Simulation summary

| compound | symmetry | system | theory | remark | surface energy γ [J/m^2] |
|---|---|---|---|---|---|
| Zr2TcOs(111) surface | Fm-3m, No. 225 | - | DFT (r2SCAN) | - | 2.69 |
| PaIr3 | Pm-3m | (100) surface | DFT-PBE | - | 2.54 |
| 2H-cadmium(II) iodide(0001) surface | - | - | r2SCAN+D4 | - | 0.08 |
| KCoS2(10-12) surface | P6_3/mmc, No. 194 | alternative slab cut, spin polarization off | r2SCAN+rVV10 | may be polar | 0.83 |